First-principles data

crystal; symmetry; case; functional; remark; result
TaMoS2Te2; P3m1; Cl_S (site 2 of 4), substitution level 1/12; rVV10; doubtful; M_tot per cell 0.179 μ_B
NbTeBr3; P2/c; V_Nb×, 40 atoms per supercell; r2SCAN+D3(BJ)-ATM; -; "M_tot per cell 1 μ_B; largest atomic spin magnetic moment 0.365 μ_B"
beryllium cadmium telluride (Be4CdTe5); I-4m2; (1 0 0) surface, d_slab = 8.1 Å; hybrid DFT (HSE06); -; "⟨dNN⟩ 2.436 Å; vertical distance between the film's topmost and bottommost nuclei 7.035 Å; separation of the closest pair of atoms 2.369 Å"
Fr2LuAgBr6; I4/mmm; I substituting for Br, 1 in 18; DD-r2SCANH; -; "theoretical maximum gap around the Fermi energy 5.550 eV; theoretical occupied-unoccupied gap 5.550 eV"
Bi-I; -; Ge_Bi, substitution level 1/32; LAK; doubtful; density of states within about 0.4 eV of the Fermi energy 0.203 states/eV per atom
YAgCu; I4mm; (110) surface, 7.5 Å film; hybrid DFT (HSE06); -; density of states within about 0.2 eV of the Fermi energy 0.410 states/eV per atom
yttrium nickel telluride (Y5Ni2Te); Fmmm; Se_Te, substitution level 1/4; vdW-DF-cx; doubtful: it includes the strain energy of another functional's geometry; substitution energy E_sub -0.46 eV
titanium molybdenum carbide (TiMoC2); R3m; -; hybrid DFT (HSE06); -; density of states within about 0.4 eV of the Fermi energy 0.052 states/eV per atom
ordered ZrCuGe0.5Si0.5Sb; P-4m2; Zr_Ge×, 32-atom supercell, elemental reference states; DFT (r2SCAN); -; ΔEf 2.14 eV
SrZnAsF; P4/nmm; -; vdW-DF-C09; doubtful: it includes the strain energy of another functional's geometry; ΔHf -2.03 eV per atom
FeAsO4; P-1; Co_Fe, substitution level 1/10; hybrid DFT (HSE06); -; "theoretical maximum gap around the Fermi energy 3.275 eV; theoretical occupied-unoccupied gap 3.275 eV; M_tot per cell 1 μ_B; largest atomic spin magnetic moment 4.081 μ_B"
zirconium niobium nickel germanide (ZrNbNi2Ge4); P4mm; -; HISS; -; magnetic moment 0.18 μB/atom
Cs2BaCd2Te4; C2/m; (010) surface, 7.1 Å film; DFT (PBEsol); -; surface energy per unit area 0.41 J m-2
U4Te3O4; I4/mmm; -; DFT (r2SCAN); doubtful: it relaxed to a cell whose proportions differ from the given one's by over 8%; "density of states within about 0.4 eV of the Fermi energy 0.834 states/eV per atom; spin polarization near EF 99.86 %; largest atomic spin magnetic moment 2.439 μ_B"
Cs2TaBrI5; I4mm; Se_Br, substitution level 1/4; OFR2; -; density of states within about 0.4 eV of the Fermi energy 0.669 states/eV per atom
Rh4NiZn intermetallic; C2/m; (0 1 0) surface, d_slab = 11.8 Å; DFT (PBEsol); -; electron work function 4.43 eV
TaTi3Mo2Pt2 intermetallic; I4mm; -; PET-OMAD-S (machine-learned potential); -; "shear modulus (VRH average) 63.64 GPa; Young's modulus (Voigt–Reuss–Hill average) 172.0 GPa; highest zone-center phonon frequency of the computed cell 297.4 1/cm; formation energy referenced to the P4/mmm phases of Ti2MoPt and Ta2MoPt -8.925 meV atom⁻¹; Poisson's ratio (Voigt–Reuss–Hill average) 0.351; vL (polycrystal) 4.793 km s⁻¹"
Mg5Zn intermetallic; P-6m2; (11-20) surface, d_slab = 6.3 Å; PET-OMat-S (machine-learned potential); -; surface energy per unit area 0.64 J m-2
potassium zinc phosphide (KZnP); -; slab model of the (11-20) surface, about 8 Å thick, with sodium in place of the outermost potassium; N12-SX; -; VBM depth below vacuum 4.94 eV
Au4Ag2CdSn2; Cm; -; hybrid DFT (HSE06); doubtful: the cell and its end members may not have kept one structure; formation energy referenced to the C2/m phases of Au4Ag2Cd3 and Au4Ag2Sn3 4.166 meV atom⁻¹
potassium copper selenide (KCu3Se2); C2/m; V_Se× (6-fold site), 36-atom supercell, elemental reference states; hybrid DFT (HSE06); doubtful: it includes the strain energy of another functional's geometry; ΔEf 2.60 eV
Sc6HfZrO12; Pm; -; MACE-MPA-0 (machine-learned potential); -; volume per atom 11.2 A^3/atom
calcium silver selenide (CaAg2Se2); P-3m1; -; DFT (PBEsol); -; frequency of the lowest Γ-point optical mode (negative values denote imaginary frequencies) 65.05 1/cm
yttrium manganese germanide (YMn6Ge6); P6/mmm; (10-11) surface, d_slab = 3.9 Å; PBEsol+SOC; doubtful; electron work function 4.53 eV
nickel indium nitride (Ni6In2N); Fm-3m; (1 1 1) surface, d_slab = 17.3 Å; N12; doubtful: it includes the strain energy of another functional's geometry; surface energy per unit area 1.43 J m-2
HfZr6In intermetallic; P-6m2; In_i×, 24 atoms per supercell; DFT (PBEsol); -; density of states within about 0.4 eV of the Fermi energy 1.093 states/eV per atom
magnesium yttrium rhodium phosphide (MgY2Rh4P3); C222; Lu_Y, substitution level 1/6; PET-OMAD-S (machine-learned potential); -; substitution energy E_sub 0.37 eV
ordered Ga0.25Al0.75As0.75Sb0.25 (11-20) surface; P3m1; d_slab = 8.2 Å; MS-PBEl; -; electron affinity χ 3.71 eV
VFePtPd intermetallic; I-4m2; (1 0 0) surface, d_slab = 3.8 Å; DFT (PBEsol); doubtful; "density of states within about 0.2 eV of the Fermi energy 1.300 states/eV per atom; spin polarization near EF -44.81 %; largest atomic spin magnetic moment 2.825 μ_B"
Ir4PtAl5 intermetallic; P4/mmm; (1 1 0) surface, d_slab = 6.2 Å; DFT (r2SCAN); -; density of states within about 0.2 eV of the Fermi energy 0.544 states/eV per atom
vanadium tungsten molybdenum germanide (VWMoGe6); Fmm2; (1 0 0) surface, d_slab = 7.0 Å; MS0; -; "density of states within about 0.2 eV of the Fermi energy 0.586 states/eV per atom; spin polarization near EF -13.39 %; largest atomic spin magnetic moment 2.097 μ_B"
Mg4HfAg5 intermetallic; P4/mmm; (1 0 1) surface, d_slab = 9.4 Å; DFT (PBEsol); -; electron work function 3.80 eV